Simulation summary

## H loss from CH3NH* to give CH2NH* and H* on the N-terminated (10-11) facet of epsilon-TaN
harmonic transition-state theory on optB88-vdW//rev-vdW-DF2 results
remark: the same calculation in rev-vdW-DF2 missed its lab check on barriers
log10 of the forward rate constant in s⁻¹ (200 °C): 2.9
log10 of the forward rate constant in s⁻¹ (300 °C): 4.5
log10 of the forward rate constant in s⁻¹ (400 °C): 5.7
log10 of the backward rate constant in s⁻¹ (300 °C, per site at unit coverages): -2.7

## uncovered (110) face of molybdenum, surface Mo atom (bonded to 10 Mo, and to 2 Cl of the adsorbate; 0.1 Å above the adsorbate-free surface's top heavy atom) beside the adsorbed product of the step MoCl4* → MoCl3* + Cl* (earlier: MoCl5 dissociates at its bond to Cl), 0.89 nm⁻² coverage
PBEsol ΔSCF on r2SCAN+rVV10 geometries results
remark: its lab check passed, but had no case like this; the product may have lower forms
core-level Mo 3d5/2 binding energy (from the Fermi level, calibrated to one measured line): 227.85 eV
core-level Mo 3d5/2 binding-energy shift (relative to the substrate's own line): -0.05 eV

## SiF3N(CH3)2* dissociation to N(CH3)2* + SiF3* on Si-terminated WSi2(112) (tetragonal phase)
RPBE//rev-vdW-DF2 results
remark: not checked against measurements
reaction energy (each species adsorbed separately): -1.07 eV

## bare (110) face of NiAl, surface Al atom (bonded to 6 Ni and 2 Al, and to O of the adsorbate; 0.2 Å above the adsorbate-free surface's top heavy atom; one of 2 alike) beside intact adsorbed MoO2Cl2, 1.08 nm⁻² coverage
r2SCAN+rVV10 results
shortest bond length Al-Ni: 2.45 Å
longest bond length Al-Ni: 2.69 Å
shortest bond length Al-Al: 2.87 Å
longest bond length Al-Al: 2.92 Å
bond length Al-O (to the adsorbate): 1.85 Å

## amorphous oxide with a metal composition of In:Ga:Zn = 3:1:1, O atom (bonded to 1 In, 1 Ga and 1 Zn; 3.27 Å from the defect) at interstitial H (charge -1; as a hydroxyl; nearest metals Ga at 2.4 Å, Zn at 2.7 Å, Ga at 2.8 Å, Zn at 2.8 Å and Zn at 3.0 Å)
DFT (r2SCAN) results
remark: such values missed their lab check; a learned potential made the glass; it may ionize in a larger cell; metals trap two of the electrons, and in HSE06 such forms are almost never as stable as charge +1; includes a lasting rearrangement of the glass
quadrupole coupling C_Q of ¹⁷O: 5.50 MHz
field-gradient asymmetry η: 0.42

## diamond cubic Si, substitutional carbon dopant neighboring a nitrogen interstitial, charge 0, spin 1/2, about C1 symmetry, nucleus: Si with 4 Si at 2.32 to 2.41 Å, 2.37 Å from the atom with the most spin
hybrid DFT (HSE06) results
remark: the isotropic part lacks core polarization
isotropic ²⁹Si hyperfine coupling a: -45.0 MHz
axial ²⁹Si hyperfine coupling b (A∥ = a + 2b): -3.26 MHz

## Y2Ru3Ge5 (Ibam, no. 72), r²SCAN meta-GGA geometry, axes labelled b, a, c from longest to shortest
LAK results
ballistic conductance per area (across the (001) plane): 0.118 ×10¹⁵ S/m²
ballistic conductance per area (across the (100) plane): 0.0797 ×10¹⁵ S/m²
ballistic conductance per area (across the (010) plane): 0.0452 ×10¹⁵ S/m²
ballistic conductance per area (across the (110) plane): 0.0710 ×10¹⁵ S/m²
ballistic conductance per area (across the (101) plane): 0.114 ×10¹⁵ S/m²
ballistic conductance per area (across the (011) plane): 0.109 ×10¹⁵ S/m²

## intermediate of the gas-phase protolysis Ru(dmpd)2 + HCl → Ru(dmpd)Cl + Hdmpd, singlet, whose only reacting bonds are the old Ru-C and the new H-C; Hdmpd: 2,4-dimethyl-1,3-pentadiene, dmpd: 2,4-dimethylpentadienyl
PW6B95-D3(BJ)//ωB97X-D3(BJ) results
remark: not checked against measurements
enthalpy at 298 K relative to the separated reactants: 31.0 kJ/mol

## the gas-phase reaction AlMe3(NHMe2) → AlMe3 + HNMe2
a collision-limit estimate on CCSD(T)//PBE0-D3(BJ) results
remark: not checked against measurements
log10 of an upper bound on the high-pressure rate constant in s⁻¹ (200 °C): 5.6
log10 of an upper bound on the high-pressure rate constant in s⁻¹ (300 °C): 7.8
log10 of an upper bound on the high-pressure rate constant in s⁻¹ (400 °C): 9.3

## bare Ru(0001), reaction [CH3S]* + Hf(NMe2)4 → NMe2* + [CH3S]Hf(NMe2)3 (Hf(NMe2)4 = tetrakis(dimethylamido)hafnium) at a full inhibitor layer of methanethiol (bound by MeSH → CH3S* + ½ H2; 6.3 per nm²), 1.57 nm² cell, gas at 10 Pa
transition-state theory on r2SCAN+rVV10 results
remark: not checked against measurements; with estimated vibrations
log10 of the net rate per site in s⁻¹, ignoring competing reactions (150 °C): -23.0
log10 of the net rate per site in s⁻¹, ignoring competing reactions (250 °C): -19.8
log10 of the net rate per site in s⁻¹, ignoring competing reactions (350 °C): -17.7

## amorphous oxide with a metal composition of In:Ga:Zn = 5:1:6, Zn atom (with a share of the trapped electrons; neighbours O at 1.96, 1.98 and 2.01 Å; nearest metal Zn at 2.39 Å; 6.14 Å from the defect) at interstitial H (charge -1; as a hydroxyl; nearest metals Zn at 2.3 Å, Zn at 2.4 Å, Zn at 2.8 Å, Zn at 2.8 Å and In at 2.8 Å)
r2SCAN ΔSCF results
remark: not checked against measurements; a learned potential made the glass; it may ionize in a larger cell; metals trap two of the electrons, and in HSE06 such forms are almost never as stable as charge +1; includes a lasting rearrangement of the glass; without the cell's charged background, about 0.2 eV higher per unit of positive charge
core-level Zn 2p binding-energy shift (relative to its element's mean in the defect-free film): 0.06 eV

## gas-phase reaction AlF3(SMe2) → AlF3 + Me2S
a collision-limit estimate on ωB97M(2)//PBE0-D3(BJ) results
remark: not checked against measurements
log10 of an upper bound on the high-pressure rate constant in s⁻¹ (200 °C): 4.0
log10 of an upper bound on the high-pressure rate constant in s⁻¹ (300 °C): 6.4
log10 of an upper bound on the high-pressure rate constant in s⁻¹ (400 °C): 8.0

## the gas-phase dissociative electron attachment e⁻ + BH(NMe2)2 → BH(NMe2) + NMe2⁻
r2SCAN-D4//ωB97X-D3(BJ) results
remark: not checked against measurements
thermochemical threshold energy at 0 K: 4.02 eV

## amorphous oxide with a metal composition of In:Ga:Zn = 3:1:2, O atom (bonded to 2 In and 1 Zn; to 2 In and 2 Zn without the defect; 3.04 Å from the defect) at interstitial H (charge -1; as H on metal; nearest metals Zn at 1.7 Å, Ga at 1.8 Å, In at 2.6 Å, Ga at 3.2 Å and Zn at 3.2 Å)
LAK on r2SCAN geometries results
remark: such values missed their lab check; a learned potential made the glass; usually not the lowest form at this charge
quadrupole coupling C_Q of ¹⁷O: 3.40 MHz

## aqueous equilibrium [MoO2(C2O4)(OH)(H2O)]⁻ ⇌ [MoO3(C2O4)]²⁻ + H2O + H⁺, ligand, in any protonation state: oxalate
r2SCAN-D4/SMD//B3LYP-D4 with no outer waters and a literature proton hydration energy results
remark: the same calculation in ωB97M-V/SMD missed its lab check; the method's mean absolute error on like measurements is 4.0 log units
pKa at 25 °C: 4.3

## Ta(CH3O)5* on Al-terminated Al3Ta(110) precovered by CH3* at 7.5 nm⁻², 1.86 nm² surface supercell
rev-vdW-DF2 results
work function change on adsorption: -0.10 eV
highest harmonic wavenumber of the adsorbate: 2985 cm-1